Computed values

According to rev-vdW-DF2, a 6-atom Ni cluster on the hydroxylated α-Al2O3(0001) surface (bridging OH density 15.3 nm⁻²) (lowest form found, unreacted with the surface) (remark: the same calculation in r2SCAN+rVV10 missed its lab check; the program warned about an electronic state; a cluster changed between flat and heaped in this method; the flat form isn't level) has a per-atom dissociation energy of the supported cluster into isolated adatoms of 1.58 eV, an E_f/atom, referenced to the bulk metal of 1.98 eV, an average binding energy per atom of the supported cluster, free-atom reference (positive = bound) of 2.89 eV, an energy to split into supported clusters of 4 and 2 atoms of 2.48 eV and an energy to split into supported clusters of 3 and 3 atoms of 2.97 eV.
According to ωB97M-V//ωB97X-D3(BJ), the gas-phase ion-pair dissociation e⁻ + GeF4(PH3) → GeF3(PH3)⁺ + F⁻ + e⁻ (remark: not checked against measurements) has a thermochemical threshold Eth(0 K) of 8.88 eV.
At the ωB97M-V/SMD//B3LYP-D4 level, Ge-O bond breaking by HF2⁻(aq) in GeO2 modeled as a Ge(OH)F2-OGe(OH)3 cluster (3 further explicit waters, etchant at 1 mol/L, associative path) (remark: this method missed its lab check) shows a Gibbs free energy of activation ΔG‡ at 25 °C for the greatest climb from the reactants or any previously reached minimum (whether or not on the path) of 39.0 kJ mol⁻¹ and a log10 of the per-bond transition state theory rate in s⁻¹ at 25 °C in 1 M etchant of 6.0.
According to HSE06 at r²SCAN's lattice, C replacing Si adjacent to P replacing Si in β-silicon nitride (charge -1, C1 symmetry, local vibrational mode: the highest of 5, mainly a stretch of N-P) has a vibrational frequency in the harmonic approximation of 1318 cm⁻¹.